First-principles data

At the r2SCAN+rVV10 level, C4H4N2S2 (P21/c) shows an E_f of -0.04 eV per atom.
At the r2SCAN level, Mo3Sc2Si4 (Pnma) shows an E_f of -0.74 eV per atom.
According to r2SCAN+rVV10, CdC6O4Cl2·3H2O (C2/c) has an E_f of -0.79 eV per atom.
According to r2SCAN, CuF5Ga (Immm) has an E_f of -2.38 eV per atom.
According to r2SCAN, La2Ni3PdGe4 (P-4m2) has an E_f of -0.75 eV per atom.
According to r2SCAN, Pt2AgB (R-3m) has an E_f of -0.12 eV per atom.
At the r2SCAN level, TlNi2S2 (I4/mmm) shows an E_f of -0.39 eV per atom.
At the r2SCAN level, Al3Zn (Cmmm) shows an E_f of 0.03 eV per atom.
According to r2SCAN+rVV10, Ag2Br8KSb (P-1) has an E_f of -0.67 eV per atom.
At the r2SCAN level, Sr6Mg23 (Fm-3m) shows an E_f of -0.08 eV per atom.
At the r2SCAN+rVV10 level, K3NpPb2Te6 (C2/m) shows an E_f of -0.95 eV per atom.
At the r2SCAN level, CsNpO8S2 (P2_1/c) shows an E_f of -2.21 eV per atom.
At the r2SCAN level, As2Si2TiV (P4mm) shows an E_f of -0.55 eV per atom.
At the r2SCAN+rVV10 level, K2Zn2BiSb (P-6m2) shows an E_f of -0.43 eV per atom.
According to r2SCAN+rVV10, C16H15NO (P1) has an E_f of -0.09 eV per atom.
At the r2SCAN level, Au11BaIn (C2/m) shows an E_f of -0.25 eV per atom.